At the DFT-LDA level, a cadmium-on-silver substitution (site 4 of 4) in orthorhombic Sr2Ag5Al3 (#21) (1/15 substitution) (remark: doubtful: it includes the strain energy of another functional's geometry) shows an energy of substitution of 0.00 eV.
At the r2SCAN meta-GGA level, a bromine-on-fluorine substitution in monoclinic RbCl2F (#8) (1/9 substitution) shows an energy of substitution of 1.65 eV.
At the r2SCAN meta-GGA level, a tin-on-germanium substitution in hexagonal Zr3Nb2Ge3 (#193) (1/12 substitution) shows an energy of substitution of 1.04 eV.
According to HSE06 hybrid DFT, an indium-on-germanium substitution (site 4 of 12) in monoclinic SnGe6Si (#8) (1/36 substitution) has an energy of substitution of 0.60 eV.
According to DFT (PBEsol), an indium-on-tin substitution (site 5 of 6) in monoclinic Sn3Ge3Si (#8) (1/18 substitution) has an energy of substitution of 0.13 eV.
At the r2SCAN meta-GGA level, a germanium-on-aluminum substitution (site 2 of 2) in rhombohedral InAlSb2 (#160) (1/8 substitution) shows an energy of substitution of 1.27 eV.
At the HSE06 hybrid DFT level, a tantalum-on-calcium substitution in orthorhombic Ca2Pd2Si (#43) (1/12 substitution) shows an energy of substitution of 3.51 eV.
At the DFT (PBEsol) level, a niobium-on-silicon substitution in A15 Mo3Si (1/8 substitution) shows an energy of substitution of 2.34 eV.
According to r2SCAN+rVV10, a gallium-on-boron substitution (9-fold site) in orthorhombic Fe3B4 (#71) (1/20 substitution) (remark: doubtful: it includes the strain energy of another functional's geometry) has an energy of substitution of 2.58 eV.
According to DFT (PBEsol), an iron-on-aluminum substitution (next to 3 C) in rhombohedral Al6C3N2 (#166) (1/24 substitution) (remark: doubtful) has an energy of substitution of 2.05 eV.
According to PET-OMat-S (machine-learned potential), a tungsten-on-nickel substitution in tetragonal FePt2Ni (#123) (1/8 substitution) has an energy of substitution of 0.12 eV.
At the HSE06 hybrid DFT level, a germanium-on-thallium substitution in cubic Tl2Pt2O7 (#227) (1/8 substitution) (remark: doubtful: it includes the strain energy of another functional's geometry) shows an energy of substitution of -0.25 eV.